First-principles data

Formula & Symmetry & System & Theory & Remark & Result & experimental value \\
\hline
K$_2$Sb$_2$Te$_3$ & R$\bar{3}$m & (0001) surface & r²SCAN+rVV10 & perhaps lowered by a distortion & surface formation energy 0.0 J/m2 & - \\
InN$_2$TiW & Amm2 & - & r2SCAN & - & total magnetic moment per atom 0.0 μB per atom & - \\
Rb4KBaMg8Ga8(NO)F48·2H2O(1-10) slab & No. 1 & - & r2SCAN & - & surface formation energy 0.5 J/m2 & - \\
BrClGd & R3m & - & r²SCAN+rVV10 & - & bulk modulus B 26 GPa & - \\
InLi$_4$O$_2$ & P$\bar{3}$m1 & - & r2SCAN & - & ΔE$_f$ -1.7 eV atom⁻¹ & - \\
F$_2$MoO$_2$ & P6$_3$ & - & r²SCAN+rVV10 & - & ΔE$_f$ -2.4 eV atom⁻¹ & F2MoO2 (phase not stated): formation enthalpy -1200 kJ/mol, or -2.487 eV/atom (298 K) \\
BiO$_6$RhRu & P2$_1$/m & nonmagnetic calculation & r²SCAN+rVV10 & - & ρ$_{calc}$ 8.08 g/cm³; cohesive energy of the solid 4.67 eV atom⁻¹; electronic DOS g(E$_F$) 0.645 per eV per atom & - \\
NiAs-type IrSb & - & nonmagnetic calculation & r²SCAN+rVV10 & - & ΔE$_f$ -0.2 eV atom⁻¹ & - \\
BeGeN$_2$ & Pna2$_1$ & - & AFQMC on cohesion (with the RPA's size correction) & - & auxiliary-field QMC cohesive energy E$_{coh}$ 5.11 eV atom⁻¹; correlation share of E$_{coh}$ 40 % & - \\
Ge$_2$IrY$_2$ & C2/m & - & r2SCAN & - & modulus of rigidity 58 GPa; Young's modulus 148 GPa & - \\
Cs2SiF6 & Fm-3m & - & r2SCAN & - & ρ$_{calc}$ 3.86 g/cm³; decomposition energy (negative if stable) -87 meV per atom; cohesive energy of the solid 4.69 eV atom⁻¹ & - \\
Cu2RhTiO6 & R-3m & - & r2SCAN & - & largest atomic magnetic moment 0.79 Bohr magnetons; magnetization 0.00 T; unsigned degree of spin polarisation at E$_F$ 0.00 %; magnetic energy difference ΔE = E$_{other}$ − E$_{FM}$ (lowest-energy other order) -8 meV per magnetic atom & - \\
FeO$_4$V & Cc & transition: Néel & HSE06 fit to orders, Monte Carlo & - & Néel temperature from HSE06 energy mapping 197 K & FeO4V (P-1): Néel temperature 22 K (Mössbauer) \\
LuOsPd & P1 & - & r2SCAN & - & ρ$_{calc}$ 14.75 g/cm³; decomposition energy (negative if stable) 65 meV per atom; cohesive energy of the solid 6.13 eV atom⁻¹; electronic DOS g(E$_F$) 0.61 per eV per atom & - \\
Co$_8$Mn$_3$Si$_4$V & Pm$\bar{3}$m & - & r2SCAN & - & modulus of rigidity 126 GPa; Young's modulus 319 GPa & - \\
Cs$_2$NiO$_3$ & Cmcm & - & HSE06 & - & theoretical smallest valence-to-conduction band separation at the same k-point 1.97 eV; ρ$_{calc}$ 4.55 g/cm³; decomposition energy (negative if stable) 129 meV per atom & - \\